With DFT (PBE), we obtain for a two-dimensional crystal of PtZrHfS6 a highest zone-centre vibration of the computed cell of 322.6 cm⁻¹.
With DFT (PBEsol), we obtain for AlGaP2 (space group Pmn21, No. 31) a highest zone-centre vibration of the computed cell of 441.2 cm⁻¹.
With MACE-MPA-0 (machine-learned potential), we obtain for Ru2Co2Pt3Ge2Si2 (space group P3m1) a highest zone-centre vibration of the computed cell of 362.1 cm⁻¹.
With DFT (PBE), we obtain for SnCdAsP (space group I212121, No. 24) a highest zone-centre vibration of the computed cell of 303.8 cm⁻¹ and an energy of mixing from CdSnAs2 and CdSnP2 in the I-42d structure of 4.854 meV/atom.
Calculations on Sn3SiC4 (space group P-43m) with DFT (PBE) yield a highest zone-centre vibration of the computed cell of 671.9 cm⁻¹, a Poisson's ratio (Hill average) of 0.217, a Vickers hardness (empirical estimate) of 15.04 GPa, a longitudinal speed of sound in a polycrystal of 6.724 km/s, a transverse speed of sound in a polycrystal of 4.042 km/s and an elastic Debye temperature of 543.1 K.
With DFT (PBEsol), we obtain for cubic germanium telluride (space group Fm-3m, No. 225) a highest zone-centre vibration of the computed cell of 90.95 cm⁻¹.
With SevenNet-l3i5 (machine-learned potential), we obtain for AlIn2ScYN5 (space group Imm2, No. 44) a highest zone-centre vibration of the computed cell of 627.1 cm⁻¹.
With MACE-MPA-0 (machine-learned potential), we obtain for Ti6ZrHfO16 (space group Pmmm, No. 47) a highest zone-centre vibration of the computed cell of 762.2 cm⁻¹.
Calculations on Sn3ZrO8 (space group I-42m, No. 121) with DFT (PBE) yield a highest zone-centre vibration of the computed cell of 689.2 cm⁻¹.
With PET-MAD-S 1.6 (machine-learned potential), we obtain for GaAl5NP2As3 (space group Cm, No. 8) a highest zone-centre vibration of the computed cell of 600.6 cm⁻¹ and an energy of mixing from Ga6NP2As3 and Al6NP2As3 in the Cm structure of 23.82 meV/atom.
Calculations on ZrHfBr4Cl4 (space group P2, No. 3) with DFT (LDA) yield a highest zone-centre vibration of the computed cell of 381.9 cm⁻¹.
With DFT (LDA), we obtain for Cd4Te3Se (space group P-43m, No. 215) a highest zone-centre vibration of the computed cell of 174.2 cm⁻¹ and an energy of mixing from CdSe and CdTe in the F-43m structure of 10.31 meV/atom.
With r2SCAN+rVV10, we obtain for Sb4Se3STe2 (space group Pm) a highest zone-centre vibration of the computed cell of 252.7 cm⁻¹ and an energy of mixing from Sb2Se2Te and Sb2S2Te in the R-3m structure of -2.445 meV/atom.
Calculations on In3AlGa4N8 (space group R-3m, No. 166) with PET-OMat-S+D3(BJ) (machine-learned potential) yield a highest zone-centre vibration of the computed cell of 611.0 cm⁻¹.
Calculations on Cs2PbGeI6 (space group Pmc21) with SevenNet-0 (machine-learned potential) yield a highest zone-centre vibration of the computed cell of 134.4 cm⁻¹.
Calculations on NaZnF3 (sodium zinc fluoride) (space group Pm-3m, No. 221) with DFT (PBE) yield a highest zone-centre vibration of the computed cell of 542.4 cm⁻¹.
With MACE-MPA-0+D3(BJ) (machine-learned potential), we obtain for Ga3AlB4N4As4 (space group P-6m2, No. 187) a highest zone-centre vibration of the computed cell of 740.7 cm⁻¹.
With DFT (PBE), we obtain for Li7NaO4 (space group P-43m, No. 215) a highest zone-centre vibration of the computed cell of 653.6 cm⁻¹ and an energy of mixing from Li2O and Na2O in the Fm-3m structure of 64.34 meV/atom.
With DFT (PBE), we obtain for Al2AsP (space group P-4m2, No. 115) a highest zone-centre vibration of the computed cell of 402.8 cm⁻¹ and an energy of mixing from AlP and AlAs in the F-43m structure of 8.086 meV/atom.
With SevenNet-0 (machine-learned potential), we obtain for Ca2Mg2OF6 (space group Pmmn) a highest zone-centre vibration of the computed cell of 496.5 cm⁻¹.
With PET-MAD-S 1.6 (machine-learned potential), we obtain for a two-dimensional crystal of Ga6Te3Se2S a highest zone-centre vibration of the computed cell of 301.9 cm⁻¹.
With PET-OMat-S (machine-learned potential), we obtain for Ag2As2S3TeSe2 (space group Cm) a highest zone-centre vibration of the computed cell of 381.2 cm⁻¹.
Calculations on NaCsH2O2 (space group Pm, No. 6) with DFT (PBE) yield a highest zone-centre vibration of the computed cell of 3750 cm⁻¹.
With GFN1-xTB (tight binding), we obtain for Sn3Si (space group P-4m2, No. 115) a highest zone-centre vibration of the computed cell of 340.7 cm⁻¹ and an energy of mixing from Si and Sn in the Fd-3m structure of 84.42 meV/atom.